DFT results

Formula  Case  Method  Remark  Fermi contact term of the ¹¹⁹Sn hyperfine interaction [MHz]  ¹¹⁹Sn dipolar hyperfine coupling T (A∥ = a_iso + 2T) [MHz]
rutile SnO2  carbon at the oxygen position (C_O), charge -1, spin 1/2, about C2v symmetry, nucleus: Sn with 6 O at 1.99 to 2.08 Å, 4.72 Å from the atom with the most spin  DD-PBE0 on HSE06 geometries  the isotropic part lacks core polarization  39.3  0.75